DFT results

Within DD-PBE0 on HSE06 geometries, Cr on Ti's site in rutile TiO2 [P42/mnm] (charge -1, spin 3/2, about D2h symmetry) is found to have a combined contribution of all chromium atoms to the net spin magnetisation of 2.77 electrons, a combined contribution of all oxygen atoms to the net spin magnetisation of 0.11 electrons and a combined contribution of all titanium atoms to the net spin magnetisation of 0.12 electrons.

A nitrogen vacancy next to substitutional calcium on the aluminum site in 2H-aluminum nitride (net spin 1 μB at charge +1 and 0 μB at charge 0) was studied in DD-r2SCAN (remark: such values missed their lab check), where its relaxation energy in charge state +1, from the equilibrium geometry of charge state 0 equals 1.23 eV, its Huang–Rhys factor on the q = +1 potential energy surface, starting from the q = 0 structure equals 39, its effective vibrational quantum ħΩ at charge +1 along the generalized coordinate Q between charge states +1 and 0 equals 27 meV, its relaxation energy in charge state 0, from the equilibrium geometry of charge state +1 equals 1.36 eV, its Huang–Rhys factor on the q = 0 potential energy surface, starting from the q = +1 structure equals 35 and its effective vibrational quantum ħΩ at charge 0 along the generalized coordinate Q between charge states +1 and 0 equals 35 meV.

the transition structure for gas-phase silyl-group transfer between TaI$_5$ and Si$_2$Cl$_6$ to form Ta(SiCl$_3$)I$_4$ and SiCl$_3$I (singlet path) was studied in ωB97X-D3(BJ), where its imaginary frequency magnitude equals 149 1/cm, its length of the additional Ta-Cl bond between the two reactants equals 2.57 Å, its Mayer bond order (MBO) of the additional Ta–Cl bond linking the reactants equals 0.53 and its net charge of the first reactant fragment from Hirshfeld population analysis equals 0.24 e.

Within r2SCAN+rVV10, one triplet O2 molecule in a-Al$_2$O$_3$ (at one cell's lowest site, centred 1.65 Å from the nearest atom of the undisturbed glass, closest contact O to Al 2.55 Å) (remark: not checked against measurements; a learned potential made the glass; bonds of the glass change; the search can miss sites where the gas takes an electron or reacts) is found to have an E$_{sol}$ (vs. free gas, < 0 if bound) of 0.39 eV and a change in zero-point energy on dissolution of 0.05 eV.

The etch step (*Ge)3GeF + H2O(g) + H2O(g) → (*Ge)3Ge(OH) + HF(g) + H2O(g) (H2O replacing F, with a second H2O as the proton's relay) on (111) surface of germanium with one F atop every top-layer Ge atom (1.25 nm² cell) was studied in RPBE//r2SCAN+rVV10 (remark: r2SCAN+rVV10 missed its lab check on barriers), where its activation energy from the adsorbed state equals 0.21 eV, its E$_{TS}$ relative to the separated reactants equals 0.02 eV, its reverse reaction barrier with the products still adsorbed equals 0.17 eV and its max_(i<j) (E$_j$ − E$_i$) along the reaction path, including desorption equals 0.39 eV.

Within rev-vdW-DF2 with HSE06 band edges, substitutional hafnium on the magnesium site in tetragonal ordered Mg$_{0.5}$Zn$_{0.5}$Se [P$\bar{4}$m2] (an ordered alloy, with the pure elements as reservoirs) (remark: not checked against measurements) is found to have a defect formation energy at mid-gap of 1.15 eV and a favored charge state for the Fermi level at the gap center of 2 e.

A surface Ti atom (bonded to H and 9 Ti, and to N of the adsorbate; 0.1 Å above the adsorbate-free surface's top heavy atom) beside the adsorbed product of the step N2H4 → NHNH2* + H* (N2H4 dissociates at a bond to H) on pristine Ti(0001) (coverage 0.84 per nm²) was studied in PBEsol ΔSCF on r2SCAN+rVV10 geometries (remark: its lab check passed, but had no case like this; the product may have lower forms), where its Ti 2p3/2 BE (vs. E$_F$, one-point calibration to experiment) equals 453.84 eV and its Ti 2p3/2 core-level shift with respect to the substrate line equals 0.10 eV.

Within HISS, a vacancy of Ga next to interstitial F in wurtzite GaN [P63mc] (net spin 0 μB at charge -2 and 1 μB at charge -3) (remark: one charge is never the lowest (negative U); this method missed its lab check) is found to have a (-2/-3) defect level above the top of the valence band of 3.28 eV and a (-2/-3) defect level below the bottom of the conduction band of 0.78 eV.

Within r2SCAN+rVV10//rev-vdW-DF2, solid Hg(S2CNMe2)2 (molecular crystal, space group C2/c, 2 formula units per primitive cell) (remark: the same calculation in rev-vdW-DF2 missed its lab check on differences between like compounds; the molecule's bonding changes as it leaves the crystal) is found to have a static energy of sublimation ΔE$_{sub}$, phonons and molecular vibrations excluded of 168.8 kJ mol⁻¹ and a latent heat of sublimation at 298 K of 164.7 kJ mol⁻¹.

Within r2SCAN-D4/SMD//B3LYP-D4, the cleavage of the Si–N bond in the silicon nitride model cluster Si(OH)3-NHSi(OH)3 by aqueous HF2⁻ in the presence of NH4⁺ (1 M pre-complexed etchant, +3 explicit H2O, associative route) (remark: this method missed its lab check) is found to have a free energy of the product complex with respect to the isolated reactants at 25 °C of -51.8 kJ mol⁻¹.

Within LAK on r2SCAN geometries, an O atom (neighbours Ga at 1.79 Å (which has 3 O), In at 2.04 Å (4 O), Zn at 2.09 Å (3 O); 1.66 Å from the defect) at an O vacancy holding one H (charge 0; as H on metal; the missing O was bonded to 1 Ga and 2 Zn; nearest metals Zn at 1.6 Å, Zn at 2.0 Å, Ga at 2.3 Å, In at 3.1 Å and Ga at 3.4 Å) in amorphous In-Ga-Zn oxide (In:Ga:Zn = 5:1:3) (remark: not checked against measurements; a learned potential made the glass; it may ionize in a larger cell; this form is never the stable one in HSE06) is found to have a ¹⁷O a$_{iso}$ of -66.8 MHz, a ¹⁷O hyperfine coupling A$_{xx}$ (smallest-magnitude principal value) of -52.9 MHz, a ¹⁷O hyperfine coupling A$_{yy}$ (intermediate-magnitude principal value) of -53.8 MHz and a largest-magnitude principal value of the ¹⁷O hyperfine tensor of -93.7 MHz.

The band of the bend of OH bonded to Ga and In (mixed with the bend of OH bonded to two Zn; the 3rd highest in wavenumber of 4 such; one mode per cell) at the reacting site before the step O-H* + MoO2Cl2 → O-MoO2Cl* + HCl on amorphous InGaZnO$_4$ surface model (OH coverage = 6.9 nm⁻²) (1.2 nm² cell) was studied in rev-vdW-DF2 (remark: not checked against measurements; one small patch, and a learned potential made the glass), where its surface-normal component of the infrared intensity per cell equals 1.4 km/mol.